Computed values

Ce2TaMoN6 in No. 14 was studied in DFT (r2SCAN), where its interband ε2 (0.5 eV) equals 21, its interband ε2 (0.75 eV) equals 14, its interband ε2 (1 eV) equals 11, its interband ε2 (1.25 eV) equals 9.3, its interband ε2 (1.5 eV) equals 12 and its interband ε2 (2 eV) equals 16. Within r2SCAN+rVV10, La4BiTe2Se in P2/m is found to have an interband ε2 (3 eV) of 6.4 and an interband ε2 (5 eV) of 8.8. Within DFT (r2SCAN), LaNiIr in No. 74 is found to have an interband ε2 (3 eV) of 19 and an interband ε2 (5 eV) of 10. Y2Ga2Te in No. 166 was studied in DFT (r2SCAN), where its interband ε2 (3 eV) equals 11 and its interband ε2 (5 eV) equals 11. Within DFT (r2SCAN), Sc5ZnSn3 in No. 193 is found to have an interband ε2 (0.5 eV) of 48, an interband ε2 (0.75 eV) of 30, an interband ε2 (1 eV) of 21, an interband ε2 (1.25 eV) of 22, an interband ε2 (1.5 eV) of 24 and an interband ε2 (2 eV) of 18. Within DFT (r2SCAN), KRh2SbAs in I4mm is found to have an interband ε2 (3 eV) of 8.5 and an interband ε2 (5 eV) of 5.3. Within DFT (r2SCAN), ZrTi3Fe4 in No. 123 is found to have an interband ε2 (3 eV) of 19 and an interband ε2 (5 eV) of 9.0. Within DFT (r2SCAN), LuRuGe in No. 62 is found to have an interband ε2 (0.5 eV) of 45, an interband ε2 (0.75 eV) of 27, an interband ε2 (1 eV) of 22, an interband ε2 (1.25 eV) of 25, an interband ε2 (1.5 eV) of 22 and an interband ε2 (2 eV) of 16. NbMn2 in No. 227 was studied in DFT (r2SCAN), where its interband ε2 (0.5 eV) equals 85, its interband ε2 (0.75 eV) equals 53, its interband ε2 (1 eV) equals 44, its interband ε2 (1.25 eV) equals 44, its interband ε2 (1.5 eV) equals 36 and its interband ε2 (2 eV) equals 26. Within DFT (r2SCAN), Sr3Au4Ga4 in No. 71 is found to have an interband ε2 (3 eV) of 4.5 and an interband ε2 (5 eV) of 5.6. ScTi2Ni9 in P4/mmm was studied in DFT (r2SCAN), where its interband ε2 (0.5 eV) equals 7.5, its interband ε2 (0.75 eV) equals 14, its interband ε2 (1 eV) equals 23, its interband ε2 (1.25 eV) equals 39, its interband ε2 (1.5 eV) equals 43 and its interband ε2 (2 eV) equals 48. Within DFT (r2SCAN), L10 MnPd in P4/mmm is found to have an interband ε2 (3 eV) of 14 and an interband ε2 (5 eV) of 6.0. LuCu6O8Br in No. 225 was studied in DFT (r2SCAN), where its interband ε2 (0.5 eV) equals 14, its interband ε2 (0.75 eV) equals 11, its interband ε2 (1 eV) equals 6.3, its interband ε2 (1.25 eV) equals 3.9, its interband ε2 (1.5 eV) equals 5.4 and its interband ε2 (2 eV) equals 6.4. Within DFT (r2SCAN), Sc4Ag2ZnIn in No. 166 is found to have an interband ε2 (0.5 eV) of 24, an interband ε2 (0.75 eV) of 8.4, an interband ε2 (1 eV) of 10, an interband ε2 (1.25 eV) of 15, an interband ε2 (1.5 eV) of 13 and an interband ε2 (2 eV) of 12. Within r2SCAN+rVV10, Ba2NiBi5 in No. 107 is found to have an interband ε2 (3 eV) of 7.8 and an interband ε2 (5 eV) of 5.4. Hf2TaPd in No. 123 was studied in DFT (r2SCAN), where its interband ε2 (0.5 eV) equals 54, its interband ε2 (0.75 eV) equals 57, its interband ε2 (1 eV) equals 41, its interband ε2 (1.25 eV) equals 35, its interband ε2 (1.5 eV) equals 36 and its interband ε2 (2 eV) equals 19. Pr2Ni2In in No. 127 was studied in DFT (r2SCAN), where its interband ε2 (3 eV) equals 13 and its interband ε2 (5 eV) equals 6.6. Sc3Zr3FeSb2 in No. 189 was studied in DFT (r2SCAN), where its interband ε2 (0.5 eV) equals 55, its interband ε2 (0.75 eV) equals 43, its interband ε2 (1 eV) equals 30, its interband ε2 (1.25 eV) equals 25, its interband ε2 (1.5 eV) equals 21 and its interband ε2 (2 eV) equals 17. Within DFT (r2SCAN), Y3Ru3InGa8 in No. 221 is found to have an interband ε2 (3 eV) of 13 and an interband ε2 (5 eV) of 11. TiTaFeIr in No. 216 was studied in DFT (r2SCAN), where its interband ε2 (3 eV) equals 19 and its interband ε2 (5 eV) equals 14. Within DFT (r2SCAN), In6Ga8Sn in R-3 is found to have an interband ε2 (3 eV) of 11 and an interband ε2 (5 eV) of 2.5. Within DFT (r2SCAN), LaYCo2Sn2C in No. 8 is found to have an interband ε2 (3 eV) of 11 and an interband ε2 (5 eV) of 10. Pu2H3Cl in No. 164 was studied in DFT (r2SCAN), where its interband ε2 (0.5 eV) equals 2.6, its interband ε2 (0.75 eV) equals 5.6, its interband ε2 (1 eV) equals 8.2, its interband ε2 (1.25 eV) equals 10, its interband ε2 (1.5 eV) equals 8.9 and its interband ε2 (2 eV) equals 8.4. Cs2In3 in No. 139 was studied in DFT (r2SCAN), where its interband ε2 (3 eV) equals 10 and its interband ε2 (5 eV) equals 2.8. Sc2ZrNbN4 in No. 10 was studied in DFT (r2SCAN), where its interband ε2 (0.5 eV) equals 13, its interband ε2 (0.75 eV) equals 18, its interband ε2 (1 eV) equals 12, its interband ε2 (1.25 eV) equals 11, its interband ε2 (1.5 eV) equals 16 and its interband ε2 (2 eV) equals 4.5. Within DFT (r2SCAN), Ra2Au in Pnnm is found to have an interband ε2 (0.5 eV) of 16, an interband ε2 (0.75 eV) of 27, an interband ε2 (1 eV) of 26, an interband ε2 (1.25 eV) of 24, an interband ε2 (1.5 eV) of 19 and an interband ε2 (2 eV) of 13. BaNiSi2 in R-3m was studied in DFT (r2SCAN), where its interband ε2 (0.5 eV) equals 29, its interband ε2 (0.75 eV) equals 19, its interband ε2 (1 eV) equals 13, its interband ε2 (1.25 eV) equals 10, its interband ε2 (1.5 eV) equals 8.7 and its interband ε2 (2 eV) equals 8.3. La6Ge2Te3S in No. 12 was studied in r2SCAN+rVV10, where its interband ε2 (0.5 eV) equals 6.6, its interband ε2 (0.75 eV) equals 3.5, its interband ε2 (1 eV) equals 3.4, its interband ε2 (1.25 eV) equals 7.4, its interband ε2 (1.5 eV) equals 8.9 and its interband ε2 (2 eV) equals 6.4. Pt9Cu3B5 in No. 189 was studied in DFT (r2SCAN), where its interband ε2 (3 eV) equals 11 and its interband ε2 (5 eV) equals 8.6. Within DFT (r2SCAN), BaRuIn2Ga in No. 123 is found to have an interband ε2 (0.5 eV) of 0.73, an interband ε2 (0.75 eV) of 4.2, an interband ε2 (1 eV) of 9.4, an interband ε2 (1.25 eV) of 10, an interband ε2 (1.5 eV) of 12 and an interband ε2 (2 eV) of 20. Ti3PtC in No. 167 was studied in DFT (r2SCAN), where its interband ε2 (3 eV) equals 18 and its interband ε2 (5 eV) equals 10. IrGaGe2 in No. 63 was studied in DFT (r2SCAN), where its interband ε2 (0.5 eV) equals 20, its interband ε2 (0.75 eV) equals 22, its interband ε2 (1 eV) equals 16, its interband ε2 (1.25 eV) equals 18, its interband ε2 (1.5 eV) equals 23 and its interband ε2 (2 eV) equals 22.